First-principles data

DFT-PBE gives TaNbCN [P3m1] a unit cell dimension a of 3.006 Å, a c-axis lattice parameter of 5.749 Å, a ρ_calc of 11.07 g/cm³, an average nearest-neighbor distance ⟨dNN⟩ of 2.246 Å, a minimum distance from C to its nearest neighbors of 2.241 Å and a maximum first-shell C–neighbour separation r_max of 2.245 Å.